Computed values

Calculations on the reaction Mo(CO)6 → Mo(CO)5* + CO at a full inhibitor layer of methanethiol (bound by MeSH + OH* → CH3S* + H2O; 4.5 per nm²) on a-Al₂O₃ with a surface OH coverage of 7.2 per nm² (at a gas pressure of 10 Pa, in a 1.11 nm² simulation cell) with transition-state theory on optB88-vdW//r2SCAN+rVV10 (remark: not checked against measurements; from a constrained structure, not a true saddle; one patch of a glass that a learned potential made; the slab has a lower form; with estimated vibrations) yield a log10(r_net / s⁻¹) per site at 150 °C, competing reactions neglected of -23.0, a log10(r_net / s⁻¹) per site at 250 °C, competing reactions neglected of -18.6 and a log10(r_net / s⁻¹) per site at 350 °C, competing reactions neglected of -15.5. Calculations on the reaction Si-H* + MoOCl4 → Si-(MoOCl4·H)* on α-cristobalite SiO₂(101) surface with 4.9 Si-H groups per nm² (at a gas pressure of 10 Pa, in a 1.63 nm² simulation cell) with transition-state theory on ωB97M-V//r2SCAN+rVV10 (remark: r2SCAN+rVV10 missed its lab check on sticking probabilities; the product can fall back, so it assumes a further step that takes 1 s; with estimated vibrations) yield a log10(r_net / s⁻¹) per site at 150 °C, competing reactions neglected of -13.2, a log10(r_net / s⁻¹) per site at 250 °C, competing reactions neglected of -10.9, a log10(r_net / s⁻¹) per site at 350 °C, competing reactions neglected of -9.3 and a log10(r_net / s⁻¹) per site at 450 °C, competing reactions neglected of -9.1. With transition-state theory on optB88-vdW//r2SCAN+rVV10, we obtain for the reaction HfCl4 → HfCl3* + Cl* at a full inhibitor layer of 2,2,6,6-tetramethyl-3,5-heptanedione (enol) (bound by Hthd → C11H19O2* + ½ H2; 1.3 per nm²) on bare W(110) slab (at a gas pressure of 10 Pa, in a 1.48 nm² simulation cell) (remark: not checked against measurements; from a constrained structure, not a true saddle; the top may be a constrained point on the way into the layer; with estimated vibrations) a log10(r_net / s⁻¹) per site at 150 °C, competing reactions neglected of -3.9, a log10(r_net / s⁻¹) per site at 250 °C, competing reactions neglected of -4.3 and a log10(r_net / s⁻¹) per site at 350 °C, competing reactions neglected of -5.8. Calculations on the reaction O-H* + Ru(EtCp)2 → O-Ru(EtCp)* + EtCpH (Ru(EtCp)2 = bis(ethylcyclopentadienyl)ruthenium) at a full inhibitor layer of bis(dimethylamino)dimethylsilane (bound by SiMe2(NMe2)2 + H* → SiC4H12N* + C2H7N; 2.0 per nm²) on β-Si₃N₄(0001) surface with OH and NH densities of 6.0 and 6.0 nm⁻², respectively (at a gas pressure of 10 Pa, in a 1.50 nm² simulation cell) with transition-state theory on r2SCAN+rVV10 (remark: not checked against measurements; from a constrained structure, not a true saddle; the final products' energy is unknown; the slab has a lower form; with estimated vibrations) yield a log10(r_net / s⁻¹) per site at 150 °C, competing reactions neglected of -43.9, a log10(r_net / s⁻¹) per site at 250 °C, competing reactions neglected of -35.7 and a log10(r_net / s⁻¹) per site at 350 °C, competing reactions neglected of -30.2. With transition-state theory on r2SCAN+rVV10, we obtain for the reaction [C5H9O2]* + Ru(EtCp)2 → EtCp* + [C5H9O2]Ru(EtCp)* (Ru(EtCp)2 = bis(ethylcyclopentadienyl)ruthenium) at a full inhibitor layer of pivalic acid (bound by tBuCOOH → C5H9O2* + ½ H2; 3.8 per nm²) on bare Ru(0001) slab (at a gas pressure of 10 Pa, in a 1.57 nm² simulation cell) (remark: not checked against measurements; from a constrained structure, not a true saddle; the final products' energy is unknown; with estimated vibrations) a log10(r_net / s⁻¹) per site at 150 °C, competing reactions neglected of -53.3, a log10(r_net / s⁻¹) per site at 250 °C, competing reactions neglected of -43.5 and a log10(r_net / s⁻¹) per site at 350 °C, competing reactions neglected of -36.7. With transition-state theory on rev-vdW-DF2//r2SCAN+rVV10, we obtain for the reaction Mo(C6H6)2 → Mo(C6H6)* + C6H6 on amorphous HfO2 with 6.7 OH per nm² (1.19 nm² cell, gas at 10 Pa) (remark: this method missed its lab check on sticking probabilities; a lower path may exist; a structure isn't fully relaxed; one patch of a glass that a learned potential made; the saddle covers only part of the step; the saddle may be that of another motion) a log10(r_net / s⁻¹) per site at 150 °C, competing reactions neglected of -8.5, a log10(r_net / s⁻¹) per site at 250 °C, competing reactions neglected of -6.8, a log10(r_net / s⁻¹) per site at 350 °C, competing reactions neglected of -5.7 and a log10(r_net / s⁻¹) per site at 450 °C, competing reactions neglected of -4.8. With transition-state theory on r2SCAN+rVV10, we obtain for the reaction Ru(PhEt)(Et-chd·H)* + H2 → Ru(Et-chd·H)(H2)* + PhEt (with the co-reactant's H-H bond parted) on amorphous TiO₂ (4.1 OH/nm²) after the reaction O-H* + Ru(PhEt)(Et-chd) → O-Ru(PhEt)(Et-chd·H)* (at a gas pressure of 10 Pa, in a 1.46 nm² simulation cell) (remark: not checked against measurements; a lower path may exist; from a constrained structure, not a true saddle; one patch of a glass that a learned potential made; the precursor's own reaction is doubtful; with estimated vibrations) a log10(r_net / s⁻¹) per site at 150 °C, competing reactions neglected of -2.6, a log10(r_net / s⁻¹) per site at 250 °C, competing reactions neglected of -0.7, a log10(r_net / s⁻¹) per site at 350 °C, competing reactions neglected of 0.2 and a log10(r_net / s⁻¹) per site at 450 °C, competing reactions neglected of 0.8.